Calculated properties

| Compound | System | Theory | Remark | Hirshfeld magnetic moment of Pb [Bohr magnetons] | M_tot [Bohr magnetons] |
|---|---|---|---|---|---|
| single Pb atom on freestanding pristine monolayer 1T-HfS2 | adsorbed state, relaxed | r2SCAN+rVV10 | the spin state depends on the k-mesh | 0.06 | 2 |